{"compound": "FeNiAl2", "space_group": "Fm-3m, no. 225", "method": "PBE", "density [g/cm³]": 5.85, "energy above competing phases [meV/atom]": 20, "cohesive energy [eV/atom]": 4.63, "states at Fermi level [per eV per atom]": 0.44}
{"compound": "Ca5Pd3O12", "space_group": "P-62m, no. 189", "method": "PBEsol", "density [g/cm³]": 4.95, "states at Fermi level [per eV per atom]": 0.63}